Calculations on Al6PSb5 [Pmmm] (at a pressure of 3 GPa) with LDA yield a calculated band-gap energy of 0.0 eV.
With LAK, we obtain for fluorite-type SnO2 [Fm-3m] a calculated band-gap energy of 1.0 eV. When SnO2 (rutile, P42/mnm) is measured, the band gap is 3.7 eV (0 K).
With r2SCAN, we obtain for Ta2Sr2O7 [Cmc2_1] (+1% biaxial strain parallel to (001)) a calculated band-gap energy of 3.4 eV. Measurements on unstrained Ta2Sr2O7 (Cmcm) find a band gap of 4.6 eV (powder).
Calculations on Pd7PbP2 [I4/mmm] (-2.4% biaxial strain in the (001) plane) with WC yield a calculated band-gap energy of 0.0 eV.
With r²SCAN+rVV10, we obtain for B2S2O9 [C2] (+1% biaxial strain parallel to (001)) a calculated band-gap energy of 7.8 eV.
With HSE06, we obtain for InIr4Sr2Ge3 [P-4m2] (at the lattice parameters of Ca2Ir4InGe3) a calculated band-gap energy of 0.0 eV.
Calculations on mu-Ni7Nb6 with r²SCAN+rVV10 yield a calculated band-gap energy of 0.0 eV.
Calculations on TiSiC2 [R3m] (R3m site ordering, fraction of unlike pairs = 50%) with r2SCAN yield a calculated band-gap energy of 1.5 eV.
With SCAN+rVV10, we obtain for PbMgKCs [Ama2] a calculated band-gap energy of 0.0 eV.
Calculations on CdLi2Co6Si3 [Cmmm] (at the lattice parameters of Co6Zn2CdSi3) with HISS yield a calculated band-gap energy of 0.0 eV.
Calculations on MgNaSb [P4/nmm] (-2% uniaxial deformation along [110]) with HSE06@PBE yield a calculated band-gap energy of 1.5 eV.
Calculations on La5Ge4 [C2/m] with HSE06 yield a calculated band-gap energy of 0.0 eV.